Formula & Symmetry & System & Functional & Remark & Result \\
\hline
Sc2CrC2 & C2/m & Nb substituting for Sc (4-fold site), 1 in 12 & HSE06 & - & density of states within about 0.4 eV of the Fermi level 0.374 states/eV per atom \\
Al2In2N3P & #6 & As-on-N substitution (As(N)) (site 1 of 3), 1 in 12 & r2SCAN & - & substitution energy 0.07 eV \\
Ni2PtCo2 & - & (110) surface slab, about 7 Å thick (on the ordered crystal's own axes), with Pd for the outermost Pt & PBEsol & - & density of states within about 0.2 eV of the Fermi level 1.284 states/eV per atom; spin polarisation near the Fermi level -64.18 %; largest spin moment on one atom 1.879 μB \\
Sc2SeSTe & Cm & - & LDA & doubtful: the gap is so narrow that the bands may be inverted & hole mass (harmonic mean over directions) 0.424 m_e \\
Cd2La2AgKF12 & #174 & - & RS-DDH & - & calculated band gap 6.52 eV \\
CuScBaSe3 & #63 & Br-on-Se substitution (Br(Se)) (4-fold site), 1 in 18 & rev-vdW-DF2 & doubtful: it includes the strain energy of another functional's geometry & substitution energy 0.47 eV \\
Pt3Ta2S2Se8 & #2 & Bi-on-Ta substitution (Bi(Ta)), 1 in 4 & SOGGA11 & doubtful: it includes the strain energy of another functional's geometry & substitution energy 2.05 eV \\
ordered In0.5Ga0.125Al0.375N & #6 & neutral antisite Ga on the In sublattice (Ga(In)) (site 4 of 4), 32-atom cell & HSE06 & - & calculated widest gap near the Fermi level 2.188 eV; calculated gap between filled and empty levels 2.188 eV \\